First-principles data

We ran revPBE on HfNbV₂O₈ (P2/m, #10) (remark: doubtful: it includes the strain energy of another functional's geometry) and found that its formation energy is -2.51 eV/atom.
We ran DFT-PBEsol on NiV₂ (Fm3̄m, #225) and found that its formation energy is 0.49 eV/atom.
We ran PET-MAD-S 1.6 (machine-learned potential) on ordered TlCl₀.₂₅Br₀.₇₅ (Cmmm, #65) and found that its formation energy is -1.11 eV/atom.
We ran PBE+D3(BJ) on Zn₂SO₄ (P2/c, #13) and found that its formation energy is -1.19 eV/atom.